r²SCAN predicts that a (110)-oriented film of CuAu$_{5}$Sn$_{4}$ (around 12 angstroms thick, outermost tin swapped out for silver) has an average DOS within approximately ±0.2 eV of the Fermi level of 0.393 states/eV per atom.